Calculated properties

- wurtzite GaN (space group P63mc), Be on Ga's site next to Sc on Ga's site, charge -1, atom: N with 1 Be at 1.79 Å, 2 Ga at 1.92 Å and 1 Sc at 2.04 Å, 1.8 Å from the defect: PBEsol ΔSCF on r2SCAN geometries (remark: such values missed their lab check) core-level N 1s binding-energy shift (relative to the perfect crystal) -1.25 eV